DFT results

α-cristobalite SiO2(101) with 4.9 single silanols per nm², band of the antisymmetric deformation of CH3 bonded to N (the higher in wavenumber of 2 such; one mode per cell) at the reacting site before the step O-Hf(NEtMe)(OH)2* + H2O → O-Hf(OH)3* + HNEtMe (earlier: Hf(NEtMe)4 binds at O-H and loses NEtMe as HNEtMe, then H2O replaces the grafted group's NEtMe with OH, releasing HNEtMe (twice)), 1.6 nm² cell / PBEsol (remark: such values missed their lab check in r2SCAN+rVV10) / harmonic wavenumber 1438 1/cm
β-N<sub>4</sub>Si<sub>3</sub> (No. 176), complex of a titanium-on-silicon substitution and a magnesium-on-silicon substitution, charge -1, C1 symmetry, local vibrational mode: the 2nd highest of 4, mostly of atoms other than the defect's Mg / r2SCAN (remark: may lie within the host's longitudinal optical band) / harmonic wavenumber 1143 1/cm
amorphous InGaZnO<sub>4</sub> surface model (OH coverage = 6.9 nm⁻²), band of the bend of OH bonded to Ga and In (the highest in wavenumber of 3 such; 2 modes per cell) at the reacting site after the step O-H* + MoO2Cl2 → O-MoO2Cl* + HCl, supercell cross-section 1.2 nm² / PBEsol (remark: such values missed their lab check in r2SCAN+rVV10; one small patch, and a learned potential made the glass; the product may have lower forms) / intensity-weighted band center in the harmonic approximation 1113 1/cm
Si(100)-(2×1) surface made up of H–Si–Si–OH dimers with all OH groups on one side of the row, band of the Si-O stretch of OH bonded to Si (2 modes per cell) at the reacting site before the step O-H* + O-MoO2Cl* → (O)2MoO2* + HCl (earlier: MoO2Cl2 binds at O-H and loses Cl as HCl), supercell cross-section 1.2 nm² / r2SCAN+rVV10 / intensity-weighted band center in the harmonic approximation 811 1/cm / harmonic frequency with H replaced by D 836 1/cm
clean monoclinic HfO<sub>2</sub>(-111) surface, band of the skeletal bend at N bonded to two C and Hf (mixed with the Hf-N stretch of N bonded to two C and Hf; rock of CH3 bonded to N; the higher in wavenumber of 2 such; one mode per cell) at the reacting site after the step SiMe2(NMe2)2 → SiMe2(NMe2)* + NMe2*, supercell cross-section 1.3 nm² / rev-vdW-DF2 (remark: such values missed their lab check in r2SCAN+rVV10; the product may have lower forms) / harmonic wavenumber 519 1/cm
diamond-cubic Ge (No. 227), complex of hydrogen in an interstitial position and a bismuth substitutional, at the measured lattice, charge 0, C3v symmetry, local vibrational mode: the 2nd highest of 2, a bend or wag of H across its bond to Ge, 2-fold degenerate / r2SCAN (remark: the cell may be too small) / harmonic wavenumber 744 1/cm / ω<sub>harm</sub> (64-site cell, 1 k-point) 753 1/cm / harmonic vibrational frequency of the deuterated defect (H → D) 528 1/cm